Calculated properties

According to PBE0-D3(BJ)//ωB97X-D3(BJ), the gas-phase protolysis Ti(CH3)Cl3 + (CH3)3CNH2 → Ti((CH3)3CNH)Cl3 + CH4 (remark: the same calculation in ωB97M-V missed its lab check on transition metals' reaction enthalpies) has a reaction enthalpy at 298 K of -121.6 kJ/mol.
According to r²SCAN-D4//ωB97X-D3(BJ), the gas-phase protolysis Zr(NH2)F3 + NH3 → Zr(NH2)2F2 + HF (remark: the same calculation in ωB97M-V missed its lab check on transition metals' reaction enthalpies) has a reaction enthalpy at 298 K of 117.5 kJ/mol.
At the ωB97M-V//ωB97X-D3(BJ) level, the gas-phase abstraction Al(CH3CH(CH3)O)(CH3)2 + Br → Al(CH3C(CH3)O)(CH3)2 + HBr shows a reaction enthalpy at 298 K of 27.4 kJ/mol, a Gibbs energy of reaction at 100 °C and 1 bar of 16.3 kJ/mol, a Gibbs energy of reaction at 200 °C and 1 bar of 13.0 kJ/mol, a Gibbs energy of reaction at 300 °C and 1 bar of 9.6 kJ/mol and a Gibbs energy of reaction at 400 °C and 1 bar of 6.1 kJ/mol.
At the ωB97M-V//ωB97X-D3(BJ) level, the gas-phase reaction of Pt(CH3)2(CO) with CH3CH2I giving the oxidative-addition product Pt(C2H5)(CH3)2I(CO) (remark: this method missed its lab check on transition metals' reaction enthalpies; the path may end in a higher isomer of the product) shows a reaction enthalpy at 298 K of -77.7 kJ/mol, a Gibbs energy of reaction at 100 °C and 1 bar of -9.7 kJ/mol, a Gibbs energy of reaction at 200 °C and 1 bar of 8.8 kJ/mol, a Gibbs energy of reaction at 300 °C and 1 bar of 27.3 kJ/mol and a Gibbs energy of reaction at 400 °C and 1 bar of 45.5 kJ/mol.
According to PW6B95-D3(BJ)//ωB97X-D3(BJ), the gas-phase oxidative addition Rh(C2H4)2(acac) + Si2H6 → Rh(C2H4)2(SiH3)2(acac), acac = pentane-2,4-dionate (acac: acetylacetonate) (remark: the same calculation in ωB97M-V missed its lab check on transition metals' reaction enthalpies) has a reaction enthalpy at 298 K of -50.7 kJ/mol.
At the PW6B95-D3(BJ)//ωB97X-D3(BJ) level, the gas-phase ligand exchange via proton transfer Al(CH3)2Cl + (CH3)2NNH2 → Al(CH3N(CH3)NH)(CH3)Cl + CH4 shows a reaction enthalpy at 298 K of -114.3 kJ/mol.
According to PBE0-D3(BJ)//ωB97X-D3(BJ), the gas-phase ligand exchange NiCl2 + (CH3)2NNH2 → Ni(CH3N(CH3)NH)Cl + HCl (remark: the same calculation in ωB97M-V missed its lab check on transition metals' reaction enthalpies; a ground state's spin is unsure) has a reaction enthalpy at 298 K of 39.1 kJ/mol.
According to PW6B95-D3(BJ)//ωB97X-D3(BJ), the gas-phase protolysis W((CH3)3CN)2(N(CH3)2)2 + CH3OH → W((CH3)3CN)2(N(CH3)2)(CH3O) + HN(CH3)2 (remark: the same calculation in ωB97M-V missed its lab check on transition metals' reaction enthalpies) has a reaction enthalpy at 298 K of -26.0 kJ/mol.
According to ωB97M-V//ωB97X-D3(BJ), the gas-phase proton-transfer reaction GeH4 + CH3SH → GeH3SCH3 + H2 has a reaction enthalpy at 298 K of -25.6 kJ/mol, a Gibbs energy of reaction at 100 °C and 1 bar of -19.1 kJ/mol, a Gibbs energy of reaction at 200 °C and 1 bar of -17.7 kJ/mol, a Gibbs energy of reaction at 300 °C and 1 bar of -16.6 kJ/mol and a Gibbs energy of reaction at 400 °C and 1 bar of -15.8 kJ/mol.
According to r²SCAN-D4//ωB97X-D3(BJ), the gas-phase proton-transfer reaction MoO(OH)2Cl2 + H2O → MoO(OH)3Cl + HCl (remark: the same calculation in ωB97M-V missed its lab check on transition metals' reaction enthalpies) has a reaction enthalpy at 298 K of 18.8 kJ/mol.
According to r²SCAN-D4//ωB97X-D3(BJ), the gas-phase protolysis Cu(acac)2 + H2O2 → Cu(acac)(OOH) + Hacac (Hacac: acetylacetone (enol), acac: acetylacetonate) (remark: the same calculation in ωB97M-V missed its lab check on transition metals' reaction enthalpies) has a reaction enthalpy at 298 K of 68.6 kJ/mol.
At the r²SCAN-D4//ωB97X-D3(BJ) level, the gas-phase abstraction Pt(CH3)2(cod) + O → Pt(CH2)(CH3)(cod) + OH (cod: 1,5-cyclooctadiene) (remark: the same calculation in ωB97M-V missed its lab check on transition metals' reaction enthalpies) shows a reaction enthalpy at 298 K of -51.1 kJ/mol.
At the PW6B95-D3(BJ)//ωB97X-D3(BJ) level, the gas-phase proton-transfer reaction RuCl4 + HI → RuCl3I + HCl (remark: the same calculation in ωB97M-V missed its lab check on transition metals' reaction enthalpies; a ground state's spin is unsure) shows a reaction enthalpy at 298 K of -42.1 kJ/mol.
According to r²SCAN-D4//ωB97X-D3(BJ), the gas-phase protolysis Rh(EtCp)(cod) + CH3OH → Rh(CH3O)(cod) + EtCpH (EtCpH: 1-ethylcyclopentadiene, cod: 1,5-cyclooctadiene) (remark: the same calculation in ωB97M-V missed its lab check on transition metals' reaction enthalpies) has a reaction enthalpy at 298 K of 147.2 kJ/mol.
According to PW6B95-D3(BJ)//ωB97X-D3(BJ), gas-phase ligand exchange between RhF6 and TiCl4 to form RhClF5 and TiCl3F (remark: not checked against measurements) has a reaction enthalpy at 298 K of -68.2 kJ/mol.
According to PBE0-D3(BJ)//ωB97X-D3(BJ), the gas-phase reaction of Ru(CH2CHCHCH2)(CO)2 with HBr giving the oxidative-addition product RuH(CH2CHCHCH2)Br(CO)2 (remark: the same calculation in ωB97M-V missed its lab check on transition metals' reaction enthalpies; a species has a lower, rearranged form) has a reaction enthalpy at 298 K of -114.3 kJ/mol.
At the PBE0-D3(BJ)//ωB97X-D3(BJ) level, the gas-phase abstraction Al(CH3)3 + F → Al(CH2)(CH3)2 + HF shows a reaction enthalpy at 298 K of -149.7 kJ/mol.
According to PW6B95-D3(BJ)//ωB97X-D3(BJ), the gas-phase protolysis SiCl2F2 + HF → SiClF3 + HCl has a reaction enthalpy at 298 K of -54.2 kJ/mol.
At the PBE0-D3(BJ)//ωB97X-D3(BJ) level, the gas-phase protolysis Ni(acac)2 + HI → Ni(acac)I + Hacac (Hacac: acetylacetone (enol), acac: acetylacetonate) (remark: the same calculation in ωB97M-V missed its lab check on transition metals' reaction enthalpies; a ground state's spin is unsure) shows a reaction enthalpy at 298 K of -0.3 kJ/mol.
According to PBE0-D3(BJ)//ωB97X-D3(BJ), the gas-phase proton-transfer reaction Pt(NH2)3F3 + NH3 → Pt(NH2)4F2 + HF (remark: the same calculation in ωB97M-V missed its lab check on transition metals' reaction enthalpies; spin-contaminated) has a reaction enthalpy at 298 K of 1.9 kJ/mol.
According to ωB97M-V//ωB97X-D3(BJ), gas-phase ligand exchange between TaBr5 and GeH4 to form TaHBr4 and GeH3Br (remark: not checked against measurements) has a reaction enthalpy at 298 K of 34.1 kJ/mol, a Gibbs energy of reaction at 100 °C and 1 bar of 22.9 kJ/mol, a Gibbs energy of reaction at 200 °C and 1 bar of 19.7 kJ/mol, a Gibbs energy of reaction at 300 °C and 1 bar of 16.4 kJ/mol and a Gibbs energy of reaction at 400 °C and 1 bar of 13.2 kJ/mol.
According to ωB97M-V//ωB97X-D3(BJ), the gas-phase abstraction Sn(CH3)4 + Cl → Sn(CH2)(CH3)3 + HCl has a reaction enthalpy at 298 K of -1.5 kJ/mol, a Gibbs energy of reaction at 100 °C and 1 bar of -22.3 kJ/mol, a Gibbs energy of reaction at 200 °C and 1 bar of -27.9 kJ/mol, a Gibbs energy of reaction at 300 °C and 1 bar of -33.6 kJ/mol and a Gibbs energy of reaction at 400 °C and 1 bar of -39.2 kJ/mol.
At the r²SCAN-D4//ωB97X-D3(BJ) level, the gas-phase oxidative addition NbCp(CO)3 + NH3 → NbH(NH2)Cp(CO)3 (remark: the same calculation in ωB97M-V missed its lab check on transition metals' reaction enthalpies) shows a reaction enthalpy at 298 K of -23.6 kJ/mol.
At the ωB97M-V//ωB97X-D3(BJ) level, the gas-phase protolysis MoCl3F3 + HCl → MoCl4F2 + HF (remark: this method missed its lab check on transition metals' reaction enthalpies) shows a reaction enthalpy at 298 K of 26.2 kJ/mol, a Gibbs energy of reaction at 100 °C and 1 bar of 31.5 kJ/mol, a Gibbs energy of reaction at 200 °C and 1 bar of 33.1 kJ/mol, a Gibbs energy of reaction at 300 °C and 1 bar of 34.6 kJ/mol and a Gibbs energy of reaction at 400 °C and 1 bar of 36.2 kJ/mol.
According to PW6B95-D3(BJ)//ωB97X-D3(BJ), the gas-phase proton-transfer reaction Ga(C2H5)I2 + HI → GaI3 + C2H6 has a reaction enthalpy at 298 K of -127.8 kJ/mol.
At the CCSD(T)//ωB97X-D3(BJ) level, the gas-phase proton-transfer reaction Hf(OH)3Cl + H2O → Hf(OH)4 + HCl (remark: the same calculation in ωB97M-V missed its lab check on transition metals' reaction enthalpies) shows a reaction enthalpy at 298 K of 37.8 kJ/mol.
According to ωB97M-V//ωB97X-D3(BJ), the gas-phase oxidative addition WCp2 + SiH2Cl2 → W(SiH2Cl)Cp2Cl (remark: this method missed its lab check on transition metals' reaction enthalpies; strong spin-orbit coupling is left out) has a reaction enthalpy at 298 K of -179.4 kJ/mol, a Gibbs energy of reaction at 100 °C and 1 bar of -106.2 kJ/mol, a Gibbs energy of reaction at 200 °C and 1 bar of -86.4 kJ/mol, a Gibbs energy of reaction at 300 °C and 1 bar of -66.7 kJ/mol and a Gibbs energy of reaction at 400 °C and 1 bar of -47.1 kJ/mol.
At the r²SCAN-D4//ωB97X-D3(BJ) level, the gas-phase proton-transfer reaction InH2(CH3) + H2 → InH3 + CH4 shows a reaction enthalpy at 298 K of -36.5 kJ/mol.
At the PW6B95-D3(BJ)//ωB97X-D3(BJ) level, the gas-phase metathesis reaction Ti(CH3CH(CH3)O)4 + BH3 ⟶ TiH(CH3CH(CH3)O)3 + BH2OCH(CH3)2 (remark: not checked against measurements) shows a reaction enthalpy at 298 K of -8.7 kJ/mol.
According to ωB97M-V//ωB97X-D3(BJ), gas-phase ligand exchange between RhCl3 and Ga(CH3)3 to form Rh(CH3)Cl2 and Ga(CH3)2Cl (remark: not checked against measurements; a ground state's spin is unsure) has a reaction enthalpy at 298 K of -141.0 kJ/mol, a Gibbs energy of reaction at 100 °C and 1 bar of -146.4 kJ/mol, a Gibbs energy of reaction at 200 °C and 1 bar of -148.2 kJ/mol, a Gibbs energy of reaction at 300 °C and 1 bar of -150.0 kJ/mol and a Gibbs energy of reaction at 400 °C and 1 bar of -151.8 kJ/mol.
At the r²SCAN-D4//ωB97X-D3(BJ) level, the ligand-exchange reaction Si(CH3)3(N(CH3)2) + SiCl(CH3)3 → SiCl(CH3)2(N(CH3)2) + Si(CH3)4 in the gas phase (remark: not checked against measurements) shows a reaction enthalpy at 298 K of -8.7 kJ/mol.
According to r²SCAN-D4//ωB97X-D3(BJ), gas-phase ligand exchange between TiHF3 and SiH4 to form TiH2F2 and SiH3F (remark: not checked against measurements) has a reaction enthalpy at 298 K of 106.7 kJ/mol.